Computed values

With r²SCAN+rVV10, we obtain for aniline adsorbed on Si(100)-(2×1), with one H on each dimer atom (0.85 intact molecules per nm²) a substrate deformation energy E_def,sub of 0.01 eV, an adsorbate deformation energy of 0.01 eV, an E_int between the deformed adsorbate and surface of -0.40 eV and a nonlocal correlation contribution to the adsorption energy (dispersion) of -0.25 eV.